Simulation summary

With LAK on r²SCAN geometries, we obtain for an O atom (bonded to 1 Ga and 3 Zn; 3.43 Å from the defect) at interstitial H (charge -1; as H on metal; nearest metals Zn at 1.7 Å, In at 1.9 Å, Zn at 2.6 Å, Zn at 3.4 Å and Ga at 3.4 Å) in amorphous InGaZnO4 (remark: such values missed their lab check; a learned potential made the glass; usually not the lowest form at this charge) a nuclear quadrupole coupling constant C_Q of ¹⁷O of -1.96 MHz.